(100) facet of HfF₄, reaction Hf* + 4 F* + 3 HCl(g) → Hf vacancy + HfFCl3(g) + 3 HF(g) at a top Hf atom (originally bonded to 6 F), 1.52 nm² surface cell | HSE06-D3(BJ)//r²SCAN+rVV10 (remark: r2SCAN+rVV10 missed its lab check on which materials etch) | overall reaction energy per atom removed: 3.60 eV
NiO(s) (space group Fm-3m), etch reaction NiO(s) + 2 HCOOH(g) → Ni(HCOO)2(g) + H2O(g) | r²SCAN+rVV10 (remark: another spin state is close in energy) | overall reaction energy per atom removed: 1.44 eV
HfO₂(1̄11) (monoclinic phase, bare surface), reaction Hf* + 4 CH3SH(g) → Hf vacancy holding 4 H + Hf(SCH3)4(g) at a top Hf atom (originally bonded to 6 O), 1.31 nm² surface cell | RPBE//r²SCAN+rVV10 (remark: r2SCAN+rVV10 missed its lab check on which materials etch; the last uptake includes an O atom's return to its site) | overall reaction energy per atom removed: 1.24 eV
MnCl₂(s) (space group R-3m), etch reaction MnCl2(s) + Hhfac(g) → MnCl(hfac)(g) + HCl(g) | ωB97M-V//r²SCAN+rVV10 (remark: only r2SCAN+rVV10 has a lab check's verdict) | overall reaction energy per atom removed: 2.23 eV
ScF3(100) at its fivefold site, reaction Sc* + 3 F* + HCl(g) → Sc vacancy + ScF2Cl(g) + HF(g) at a top Sc atom (originally bonded to 5 F), 1.62 nm² cell | rev-vdW-DF2//r²SCAN+rVV10 (remark: r2SCAN+rVV10 missed its lab check on which materials etch; the vacancy's form may be peculiar to r2SCAN+rVV10) | overall reaction energy per atom removed: 5.20 eV
amorphous-state AlF₃, reaction Al* + 3 F* + Hacac(g) → Al vacancy + AlF2(acac)(g) + HF(g) at a top Al atom (originally bonded to 5 F), 1.39 nm² surface cell | ωB97M-V//r²SCAN+rVV10 (remark: r2SCAN+rVV10 missed its lab check on which materials etch; one site of one small amorphous model) | overall reaction energy per atom removed: 2.99 eV
bare α-Fe2O3(01-12), reaction Fe* + 3 Hacac(g) → Fe vacancy holding 3 H + Fe(acac)3(g) at a top Fe atom (originally bonded to 5 O), 1.35 nm² cell | r²SCAN+rVV10 (remark: this method missed its lab check on which materials etch; another spin state is close in energy) | overall reaction energy per atom removed: -1.55 eV
GaF₃(011̄2) plus one GaF₃ unit, reaction Ga* + 3 F* + 2 Hhfac(g) → GaF(hfac)2(g) + 2 HF(g) at the added Ga atom (originally bonded to 6 F), 2.01 nm² surface cell | rev-vdW-DF2//r²SCAN+rVV10 (remark: r2SCAN+rVV10 missed its lab check on which materials etch) | overall reaction energy per atom removed: 1.37 eV
SnF₄(s) (space group I4/mmm), etch reaction SnF4(s) + H(Me2amd)(g) → SnF3(Me2amd)(g) + HF(g) (Me2amd = N,N'-dimethylacetamidinate) | rev-vdW-DF2//r²SCAN+rVV10 (remark: only r2SCAN+rVV10 has a lab check's verdict) | overall reaction energy per atom removed: 0.83 eV
InF3(01-12), reaction In* + 3 F* + CH4(g) → In vacancy + InF2(CH3)(g) + HF(g) at a top In atom (originally bonded to 6 F), 1.17 nm² cell | r²SCAN+rVV10 (remark: this method missed its lab check on which materials etch) | overall reaction energy per atom removed: 5.50 eV
LaF₃(s) (space group P-3c1), etch reaction LaF3(s) + 2 CH3OH(g) → LaF(OCH3)2(g) + 2 HF(g) | r²SCAN+rVV10 | overall reaction energy per atom removed: 5.87 eV
bulk ZnF2 (space group P42/mnm), etch reaction ZnF2(s) + NH3(g) → ZnF2(NH3)(g) | rev-vdW-DF2//r²SCAN+rVV10 (remark: only r2SCAN+rVV10 has a lab check's verdict) | overall reaction energy per atom removed: 1.33 eV
(101̄4) facet of CoCl₂, reaction Co* + 2 Cl* + 2 NH3(g) → Co vacancy + CoCl2(NH3)2(g) at a top Co atom (originally bonded to 5 Cl), 1.49 nm² surface cell | HSE06-D3(BJ)//r²SCAN+rVV10 (remark: not checked against measurements; another spin state is close in energy) | overall reaction energy per atom removed: 0.72 eV
NiCl₂(s) (space group R-3m), etch reaction NiCl2(s) + 2 Htfac(g) → Ni(tfac)2(g) + 2 HCl(g) (tfac = trifluoroacetylacetonate) | HSE06-D3(BJ)//r²SCAN+rVV10 (remark: only r2SCAN+rVV10 has a lab check's verdict; another spin state is close in energy) | overall reaction energy per atom removed: 2.20 eV
In₂O₃(s) (space group Ia-3), etch reaction 1/2 In2O3(s) + 3 HCl(g) + PMe3(g) → InCl3(PMe3)(g) + 1.5 H2O(g) | HSE06-D3(BJ)//r²SCAN+rVV10 (remark: only r2SCAN+rVV10 has a lab check's verdict; the last uptake includes an O atom's return to its site) | overall reaction energy per atom removed: -1.91 eV
α-Al₂O₃(0001) slab with a fluorinated surface holding 10.2 F per nm², reaction Al* + 3 F* + 2 HCOOH(g) → Al vacancy + AlF(HCOO)2(g) + 2 HF(g) at a top Al atom (originally bonded to 3 F and 3 O), restructured surface, 1.37 nm² supercell | r²SCAN+rVV10 (remark: this method missed its lab check on which materials etch; the starting site has a lower form; the surface has many rebuilt forms, and lower ones may exist) | overall reaction energy per atom removed: 4.49 eV
YF3(010), reaction Y* + 3 F* + PMe3(g) → Y vacancy + YF3(PMe3)(g) at a top Y atom (originally bonded to 8 F), 1.66 nm² cell | HSE06-D3(BJ)//r²SCAN+rVV10 (remark: not checked against measurements) | overall reaction energy per atom removed: 4.70 eV
(001) facet of CuCl₂, reaction Cu* + 2 Cl* + PMe3(g) → Cu vacancy + CuCl2(PMe3)(g) at a top Cu atom (originally bonded to 4 Cl), 1.67 nm² surface cell | r²SCAN+rVV10 (remark: not checked against measurements; a lower magnetic state may exist) | overall reaction energy per atom removed: 1.60 eV
MgF₂(s) (space group P42/mnm), etch reaction MgF2(s) + HI(g) → MgFI(g) + HF(g) | HSE06-D3(BJ)//r²SCAN+rVV10 (remark: only r2SCAN+rVV10 has a lab check's verdict) | overall reaction energy per atom removed: 3.85 eV
HfF₄(s) (space group C2/c), etch reaction HfF4(s) + H(Me2amd)(g) → HfF3(Me2amd)(g) + HF(g) (Me2amd = N,N'-dimethylacetamidinate) | rev-vdW-DF2//r²SCAN+rVV10 (remark: only r2SCAN+rVV10 has a lab check's verdict) | overall reaction energy per atom removed: 2.22 eV
fluorinated (101̄0) facet of wurtzite-phase ZnO carrying 11.9 F per square nanometre, reaction Zn* + 2 F* + SiI4(g) → Zn vacancy + ZnFI(g) + SiFI3(g) at a top Zn atom (originally bonded to 4 F and 1 O), 1.34 nm² surface cell | RPBE//r²SCAN+rVV10 (remark: r2SCAN+rVV10 missed its lab check on which materials etch; the surface is metastable, as it has a lower form) | overall reaction energy per atom removed: 0.03 eV
ZnCl₂(s) (space group Pna21), etch reaction ZnCl2(s) + 2 CH3CN(g) → ZnCl2(CH3CN)2(g) | RPBE//r²SCAN+rVV10 (remark: only r2SCAN+rVV10 has a lab check's verdict) | overall reaction energy per atom removed: -0.12 eV
amorphous-state AlOF, reaction Al* + 3 F* + 3 Hhfac(g) → Al vacancy + Al(hfac)3(g) + 3 HF(g) at a top Al atom (originally bonded to 4 F and 2 O), restructured surface, 1.39 nm² supercell | ωB97M-V//r²SCAN+rVV10 (remark: r2SCAN+rVV10 missed its lab check on which materials etch; one site of one small amorphous model) | overall reaction energy per atom removed: 3.81 eV
ZrF₄(s) (space group C2/c), etch reaction ZrF4(s) + CF3COOH(g) → ZrF3(CF3COO)(g) + HF(g) | ωB97M-V//r²SCAN+rVV10 (remark: only r2SCAN+rVV10 has a lab check's verdict) | overall reaction energy per atom removed: 2.88 eV
Mo(110) slab with an adatom, reaction Mo* + 2 HCOOH(g) → Mo(HCOO)2(g) + H2(g) at the added Mo atom (originally bonded to 4 Mo), 1.75 nm² surface cell | r²SCAN+rVV10 (remark: not checked against measurements) | overall reaction energy per atom removed: 1.20 eV
bulk CaF2 (space group Fm-3m), etch reaction CaF2(s) + CH4(g) → CaF(CH3)(g) + HF(g) | r²SCAN+rVV10 | overall reaction energy per atom removed: 7.40 eV
F-covered monoclinic HfO₂(1̄11), 18.3 F atoms/nm², reaction Hf* + 4 F* + 2 Hacac(g) → Hf vacancy + HfF2(acac)2(g) + 2 HF(g) at a top Hf atom (originally bonded to already come out onto the surface, 6.3 Å from its site, and has 6 F), restructured surface, 1.31 nm² supercell | rev-vdW-DF2//r²SCAN+rVV10 (remark: r2SCAN+rVV10 missed its lab check on which materials etch; the surface has many rebuilt forms, and lower ones may exist; the surface is metastable, as it has a lower form) | overall reaction energy per atom removed: 1.90 eV
fluorinated anatase TiO2(101), with 10.3 F per nm², reaction Ti* + 4 F* + 2 Hhfac(g) → Ti vacancy + TiF2(hfac)2(g) + 2 HF(g) at a top Ti atom (originally bonded to 4 O and 2 F), 1.16 nm² cell | r²SCAN+rVV10 (remark: this method missed its lab check on which materials etch) | overall reaction energy per atom removed: 3.54 eV
(101̄0) facet of LaCl₃, reaction La* + 3 Cl* + 3 Hacac(g) → La vacancy + La(acac)3(g) + 3 HCl(g) at a top La atom (originally bonded to 8 Cl), 1.96 nm² surface cell | ωB97M-V//r²SCAN+rVV10 (remark: r2SCAN+rVV10 missed its lab check on which materials etch) | overall reaction energy per atom removed: 4.31 eV
solid Co (space group P63/mmc), etch reaction Co(s) + 2 HCl(g) + NH3(g) → CoCl2(NH3)(g) + H2(g) | r²SCAN+rVV10 | overall reaction energy per atom removed: -0.33 eV